Simulation summary

Task: estimate the PET-OMat-S (machine-learned potential) result for vanadium molybdenum nitride (VMoN2) (#164) (remark: without LO-TO splitting).
Answer: maximum zone-center phonon frequency (no LO-TO splitting) 610 cm^-1

Q: What does MACE-MPA-0 (machine-learned potential) give for RbAg3O2 (P-3m1)?
A: The enthalpy of formation is -0.46 eV/atom.